DFT results

Q: What does rev-vdW-DF2 give for a two-dimensional structure of S2 Ta1 (two layers, turned 180°, S over S)?
A: The work function is 6.16 eV.

Q: What does PBE+D3(BJ) give for a two-dimensional structure of S1 Se1 V1 (remark: doubtful)?
A: The work function is 5.44 eV.

Task: estimate the optB88-vdW result for a two-dimensional structure of Hf1 Se1 Te1 (two layers, parallel, Te over Hf) (remark: doubtful).
Answer: work function 5.08 eV

Task: estimate the DFT-HSE06 result for a two-dimensional structure of Ge1 S4 Sb2 (two layers, turned 180°, S over S) (remark: doubtful).
Answer: work function 6.35 eV

Q: What does DFT-r2SCAN give for a two-dimensional structure of Te2 Zr1 (two layers, turned 180°, Te over Te)?
A: The work function is 4.97 eV.

Q: What does DFT-PBE give for a sheet of NbSSe (remark: doubtful)?
A: The work function is 5.76 eV.

Q: What does DFT (LDA) give for a two-dimensional structure of In2 Te3 (two layers, parallel, Te over a deeper Te)?
A: The work function is 5.42 eV.

Q: What does PBE+D3(BJ) give for a two-dimensional structure of In2 S4 Zn1 (two layers, parallel, S over S) (remark: doubtful)?
A: The work function is 6.76 eV.